quartz (silica) (P3₂21), nitrogen-fluorine pair (N(O)–Fᵢ), charge -1, spin 1/2, about C1 symmetry, nucleus: O with 2 Si at 1.61 to 1.62 Å, 2.8 Å from the atom with the most spin / HSE06 / integrated p spin density inside the atomic PAW sphere: 0.013 electrons
monoclinic hafnium oxide (P2₁/c), scandium substituting for hafnium (Sc(Hf)), charge 0, spin 1/2, about C1 symmetry, nucleus: O with 2 Hf at 2.02 to 2.03 Å and 1 Sc at 2.14 Å, 2.75 Å from the atom with the most spin / HSE06 (remark: a lower, rearranged state exists) / integrated p spin density inside the atomic PAW sphere: 0.026 electrons